Simulation summary

crystal & symmetry & functional & remark & result \\
\hline
YScInN$_3$ & P3m1 & PBE & - & arithmetic mean of the Voigt and Reuss shear moduli 95.21 GPa; polycrystalline Young's modulus (Hill) 240.6 GPa; c$_{11}$ 327.8 GPa; c$_{12}$ 103.2 GPa; c$_{13}$ 84.68 GPa \\
Pd2SiGe & Pmc21 & MACE-MPA-0 (machine-learned potential) & - & arithmetic mean of the Voigt and Reuss shear moduli 49.78 GPa; polycrystalline Young's modulus (Hill) 131.6 GPa; largest normal-mode wavenumber at the simulation cell's Brillouin-zone center 298.0 cm⁻¹; E$_{mix}$ (ref. PdSi and PdGe, both Pnma) 14.11 meV per atom; ν$_H$ 0.322; longitudinal sound velocity v$_l$ (polycrystalline) 4.758 km/s \\
Sn3Ge3N8 & P-6 & MACE-MPA-0 (machine-learned potential) & - & arithmetic mean of the Voigt and Reuss shear moduli 47.34 GPa; polycrystalline Young's modulus (Hill) 125.6 GPa; c$_{11}$ 182.7 GPa; c$_{12}$ 95.07 GPa; c$_{13}$ 72.01 GPa; c$_{33}$ 247.5 GPa \\
BiPTa2O4Se4 & Cm & MACE-MPA-0 (machine-learned potential) & - & arithmetic mean of the Voigt and Reuss shear moduli 14.85 GPa; polycrystalline Young's modulus (Hill) 37.08 GPa; largest normal-mode wavenumber at the simulation cell's Brillouin-zone center 805.0 cm⁻¹; E$_{mix}$ (ref. BiTaO$_2$Se$_2$ and PTaO$_2$Se$_2$, both Pm) -13.08 meV per atom; ν$_H$ 0.249; longitudinal sound velocity v$_l$ (polycrystalline) 2.683 km/s \\
Co$_4$HfZrSi$_4$ & Cmmm & SevenNet-0 (machine-learned potential) & - & arithmetic mean of the Voigt and Reuss shear moduli 55.54 GPa; polycrystalline Young's modulus (Hill) 150.6 GPa \\
B8P3N5 & Cm & SevenNet-l3i5 (machine-learned potential) & doubtful: it relaxed to a cell whose proportions differ from the given one's by over 8% & arithmetic mean of the Voigt and Reuss shear moduli 130.7 GPa; polycrystalline Young's modulus (Hill) 326.1 GPa; largest normal-mode wavenumber at the simulation cell's Brillouin-zone center 1027 cm⁻¹; E$_{mix}$ (ref. BN and BP, both P63mc) 452.5 meV per atom; ν$_H$ 0.247; empirical-model Hv 19.73 GPa \\
Sc$_2$Al$_2$SiO$_8$ & C2/m & SevenNet-0 (machine-learned potential) & - & arithmetic mean of the Voigt and Reuss shear moduli 66.36 GPa; polycrystalline Young's modulus (Hill) 174.6 GPa; largest normal-mode wavenumber at the simulation cell's Brillouin-zone center 775.6 cm⁻¹; ν$_H$ 0.315; longitudinal sound velocity v$_l$ (polycrystalline) 8.175 km/s; transverse wave speed c$_T$ in a polycrystalline solid 4.247 km/s \\
InGaTe2 & P-6m2 & MACE-MPA-0+D3(BJ) (machine-learned potential) & - & arithmetic mean of the Voigt and Reuss shear moduli 11.98 GPa; polycrystalline Young's modulus (Hill) 30.49 GPa; c$_{11}$ 54.13 GPa; c$_{12}$ 21.35 GPa; c$_{13}$ 8.17 GPa; c$_{33}$ 30.27 GPa \\